Within PBEsol, F3GeK (No. 11) is found to have a bulk modulus of 14 GPa.
Within SevenNet-0 (machine-learned potential), Fe4GaAl5 (P4/mmm) (remark: doubtful: it relaxed to a cell whose proportions differ from the given one's by over 8%) is found to have a bulk modulus of 132 GPa.